[RPBE ΔSCF on r2SCAN+rVV10 geometries] Ru(0001)-p(2×2)-O (θ = 1/4, hcp sites), surface Ru atom (bonded to O and 9 Ru, and to C of the adsorbate; 1.1 Å below the adsorbate-free surface's top heavy atom; one of 2 alike) beside intact adsorbed CF, adsorbed at an areal density of 0.99/nm² (remark: its lab check passed, but had no case like this; at best metastable, as a reacted form is lower): Ru 3d5/2 binding energy (referenced to the Fermi level, calibrated to one measured line) = 280.10 eV, ΔBE(Ru 3d5/2) vs. the substrate peak = 0.11 eV